- monoclinic V3SnLi2O8 (space group No. 9): PBE+U E_form -2.44 eV/atom
- PbSi2C3 (space group P3m1): HSE06+D3(BJ) calculated lowest direct band-gap energy E_dir 2.001 eV
- monoclinic NiPd2PtSi4 (space group No. 6): MACE-MPA-0 (machine-learned potential) bulk modulus B 156 GPa
- MoW2S5Se, two-dimensional (2D) nanosheet: HSE06@PBE (remark: doubtful) CBM depth below vacuum 3.73 eV
- α-Sn: GFN1-xTB (tight binding) empirically estimated Vickers hardness 2.522 GPa, speed of sound (longitudinal, polycrystalline) 3.762 km/s, transverse elastic wave velocity in the polycrystal 1.708 km/s, θD from elastic constants 176.2 K; vs expt.: Debye temperature 210 K (gray); Sn (I41/amd): Vickers hardness 5 kgf/mm² (typical value), longitudinal speed of sound 3.32 km/s (298 K), transverse speed of sound 1670 m/s, or 1.67 km/s (298 K, rolled)
- NaSmS2 (space group P4/mmm), -1.6% biaxial strain in the (001) plane: DFT-PBE ε⊥ (normal to the (001) plane) 0.384 %
- WMo2Pt6 (space group C2/m): EAM (force field) arithmetic mean of the Voigt and Reuss shear moduli 26.62 GPa, isotropic Young's modulus in the Voigt–Reuss–Hill (VRH) scheme 76.51 GPa
- Al2B3N3P2 (space group Cm): DFT-r2SCAN mean atomic volume 10.1 Å3/atom
- CdCoAsCl (space group R3m), at 1 GPa: rSCAN DOS near EF (about ±0.2 eV) 0.412 states/eV per atom, Fermi-surface average of vF 2.772 10⁵ m/s
- IrCoAl2 (space group Fm-3m): DFT-PBE elastic stiffness c44 123.4 GPa, ħω_p (directional average) 4.239 eV, product of resistivity and electron mean free path, averaged over directions 16.32 10⁻¹⁶ Ω m², Poisson's ratio (Hill) 0.302, speed of sound (longitudinal, polycrystalline) 5.736 km/s, transverse elastic wave velocity in the polycrystal 3.052 km/s
- argutite (GeO2), +1% uniaxial deformation along [001]: DFT-PBEsol hole effective mass (harmonic mean over directions) 1.271 m0, E(ε) − E(0) 1.195 meV/atom, σ_uniaxial (tensile > 0) 3.997 GPa
- hexagonal WHfN2 (space group No. 187), +3% uniaxial deformation along [1-100]: LAK DOS near EF (about ±0.2 eV) 0.308 states/eV per atom